Computed values

monoclinic MoGaO₃ (P2₁/m, monoclinic) | r2SCAN+U+rVV10 | K_0 115 GPa
Tl3InO6 (R-3) | DFT-HSE06 | computed energy band gap 0.82 eV
bcc Y (Im-3m), (100) surface | r2SCAN+rVV10 | surface energy σ 0.98 J/m²
alpha-tungsten disilicide(110), slab: large | DFT-r2SCAN | hydrogen adsorption energy calculated with the r²SCAN functional -0.40 eV | DFT-r2SCAN CO adsorption energy -2.20 eV | ΔE(H*) − ΔE(CO*) computed with r2SCAN 1.80 eV
MgSnN2 (Pna21) | DFT-HSE06 | formation energy from the elements -0.36 eV atom⁻¹
orthorhombic TiGdNaO₄ (Pbcm, orthorhombic) | DFT-r2SCAN | shear modulus 53 GPa | Young's modulus 139 GPa
triclinic CrAl₁₅Y₁₆O₄₈ (P-1, triclinic) | r2SCAN0 | D_calc 5.46 g cm⁻³ | energy relative to the most stable decomposition products 1 meV atom⁻¹
tetragonal CoNb₂ (I4/mcm, tetragonal) | DFT-r2SCAN | net spin moment 0.00 μB/atom